We ran the Bethe-Salpeter equation (on r2SCAN's bands) on Hg3SO4 (space group Cm, #8) and found that its S1 exciton binding energy (BSE) is 0.311 eV and its first bright exciton energy above S1 is 0.000 meV.
When LiGaCl4 (lithium tetrachlorogallate) (space group P21/c, #14) (gap: G0W0) is calculated with the Bethe-Salpeter equation (on r2SCAN's bands), the S1 exciton binding energy (BSE) is 1.582 eV, the first bright exciton energy above S1 is 146 meV, the energy difference ΔE between the first non-dark singlet state and the lowest singlet state is 14 meV, the total oscillator strength per unit volume of the lowest-energy bright exciton is 0.14 per nm³, the first bright exciton's oscillator strength in its most strongly absorbed polarisation is 0.4 per nm³ and the E(S1) − E(T1) is 366.0 meV.
We ran the Bethe-Salpeter equation (on r2SCAN's bands) on CeTi2O6 (space group C2/m, #12) and found that its S1 exciton binding energy (BSE) is 0.687 eV, its first bright exciton energy above S1 is 261 meV, its total oscillator strength per unit volume of the lowest-energy bright exciton is 0.50 per nm³, its first bright exciton's oscillator strength in its most strongly absorbed polarisation is 1.5 per nm³ and its E(S1) − E(T1) is 136.7 meV.
We ran the Bethe-Salpeter equation (on r2SCAN's bands) on Ca3Rh2O6 (space group C2/m, #12) and found that its S1 exciton binding energy (BSE) is 1.354 eV and its E(S1) − E(T1) is 436.2 meV.